Computed values

Compound & Space group & Functional & Electrons per atom (filled shells, Ag 4d) & Band centre from the Fermi level (filled shells, Ag 4d) [eV] & Electrons per atom (filled shells, Au 5d) & Band centre from the Fermi level (filled shells, Au 5d) [eV] & Electrons per atom (filled shells, In 5s) & Band centre from the Fermi level (filled shells, In 5s) [eV] \\
\hline
Mg2AgAu4In & R-3m & r²SCAN & 9.9 & -4.80 & 9.8 & -4.92 & 1.4 & -6.28 \\